Sr2CuO3 [Immm], (101) surface, ending in Sr over O | r²SCAN (remark: The ionisation energy lies outside the usual range, so it may be wrong) | outer atoms move out from slab middle (Sr): -0.20 Å